Calculated properties

DFT-r2SCAN run on Ca2 Hf2 O8 Zr1 (C2/m) (remark: doubtful) finished: hole effective mass mh* harmonically averaged over directions = 2.200 mₑ
DFT-PBEsol run on Ge1 Nb1 O4 (I-4) (remark: without LO-TO splitting) finished: highest phonon wavenumber at q = 0 (without LO–TO splitting) = 701 cm^-1
DFT-r2SCAN run on Ca2 N3 P1 Sn1 Ti1 (Pm), using the Ca2ZrSnPN3 cell parameters finished: mean nearest-neighbour distance = 2.222 Å, mean Ti-site bond distance (CN = 3) = 2.067 Å
DFT-HSE06 run on As1 N3 O2 Si4 (P1), ordered, space group P1, 46% unlike pairs finished: volume per atom = 13.5 Å^3/atom
DFT-r2SCAN run on Hg2Ge2PAs3 (C2), +1% biaxial strain in the (001) plane finished: volume per atom = 25.0 Å^3/atom
MACE-MPA-0 (machine-learned potential) run on Nb3 Ni1 O8 (Cm) (remark: without LO-TO splitting) finished: highest phonon wavenumber at q = 0 (without LO–TO splitting) = 905 cm^-1
MACE-MPA-0 (machine-learned potential) run on ZrRuSi4C6 (Pmm2) finished: lowest zone-center optical phonon frequency (negative if imaginary) = 55.22 cm^-1
r²SCAN+D3(BJ) run on Pd2 S6 Si1 (C2/m) finished: hole effective mass mh* harmonically averaged over directions = 1.138 mₑ, median photon energy of the optical transitions = 2.575 eV
DFT-PBEsol run on Ba2NiAl (R3m), on the lattice of Ba2PtAl finished: D(E) averaged from about 0.2 eV below to about 0.2 eV above EF = 1.068 states/eV per atom, mean carrier speed at the Fermi energy = 2.708 10⁵ m/s
r²SCAN-L run on ScPt2Cd (P4/mmm) (remark: doubtful: it relaxed to a cell whose proportions differ from the given one's by over 8%) finished: D(E) averaged from about 0.2 eV below to about 0.2 eV above EF = 0.598 states/eV per atom, mean carrier speed at the Fermi energy = 5.338 10⁵ m/s
rigid-ion Morse (force field) run on Al2 Mg1 O4 (R3m), uniaxial [11-20] strain of -3.6%, laterally clamped finished: energy relative to the unstrained structure = 14.10 meV per atom, uniaxial stress (tension positive) = -13.85 GPa
DFT-HSE06 run on La1 Pb3 Se4 (Cmmm) finished: calculated Eg = 0.00 eV
r²SCAN+D3(BJ) run on TaWS2Te2 (P3m1) finished: volume per atom = 22.0 Å^3/atom
r²SCAN+rVV10 run on Pt1 S8 W2 Zr1 (P3m1) finished: volume per atom = 19.4 Å^3/atom
HISS run on ordered La4PtSeTe0.5S1.5 (C2/m), -0.75% (100) biaxial strain finished: D(E) averaged from about 0.4 eV below to about 0.4 eV above EF = 0.475 states/eV per atom, energy relative to the unstrained structure = 1.725 meV per atom, mean biaxial stress (tension positive) = -1.387 GPa
PET-OMat-S (machine-learned potential) run on Fe1 Ni2 Pd6 (Fmmm), under biaxial strain of +2.4% in the (001) plane, other dimensions fixed finished: energy relative to the unstrained structure = 15.97 meV per atom, mean biaxial stress (tension positive) = 7.293 GPa